{"formula": "SnCd5O6", "sg": "P31m, #157", "xc": "revTPSS", "D(E) averaged from about 0.4 eV below to about 0.4 eV above EF [states/eV per atom]": 0.106}
{"formula": "W3ReO12", "sg": "P4/mmm, #123", "xc": "PBE", "remark": "doubtful", "D(E) averaged from about 0.4 eV below to about 0.4 eV above EF [states/eV per atom]": 0.119}
{"formula": "Y5Pb3", "sg": "P6_3/mcm, #193", "case": "+3% biaxial strain in the (10-10) plane, other dimensions held", "xc": "LDA", "D(E) averaged from about 0.4 eV below to about 0.4 eV above EF [states/eV per atom]": 0.717}
{"formula": "Ru2IrNiSi8", "sg": "P2/m", "case": "+1% biaxial strain in the (001) plane", "xc": "r²SCAN", "D(E) averaged from about 0.4 eV below to about 0.4 eV above EF [states/eV per atom]": 0.398, "ΔE vs. the undeformed cell [meV atom⁻¹]": 1.350, "average in-plane stress (tensile positive) [GPa]": 1.699}
{"formula": "NbZrGe2O8", "sg": "Pmm2, #25", "xc": "LDA", "remark": "doubtful", "D(E) averaged from about 0.4 eV below to about 0.4 eV above EF [states/eV per atom]": 0.198}
{"formula": "Y5Pt2Bi", "sg": "I4/mcm, #140", "xc": "PBE", "remark": "doubtful: the average over energy may be far from the value at the Fermi level itself, and can even change the other way", "D(E) averaged from about 0.4 eV below to about 0.4 eV above EF [states/eV per atom]": 0.954}
{"formula": "Nb3W3Co6Pt", "sg": "Cm, #8", "xc": "AM05", "D(E) averaged from about 0.4 eV below to about 0.4 eV above EF [states/eV per atom]": 1.063}
{"formula": "InB5P2Sb4", "sg": "P3m1, #156", "case": "on the lattice of InB5As2Sb4", "xc": "PBEsol", "D(E) averaged from about 0.4 eV below to about 0.4 eV above EF [states/eV per atom]": 0.105}